Simulation summary

At the RPBE level, the Ag-doped Σ13 (431)[-111] symmetric tilt GB in fcc Cu (number of solute atoms per unit GB area = 1.02 nm⁻²) (remark: the same calculation in r2SCAN missed its lab check) shows an impurity segregation energy at its preferred segregation site, relative to its preferred site in bulk copper (negative if bound) of -0.53 eV.